Simulation summary

monoclinic P21/c Hf₀.₅Zr₀.₅O₂ with 6.25% cation-site Fe doping and 1.56% of O sites vacant for charge compensation, zero pressure, one Hf₁₅Zr₁₅Fe₂O₆₃ SQS
functional: r2SCAN+rVV10
mean Born effective charge of Fe: 3.64 e
mean Born effective charge of Hf: 5.17 e
mean Born effective charge of Zr: 5.26 e
mean Born effective charge of O: -2.60 e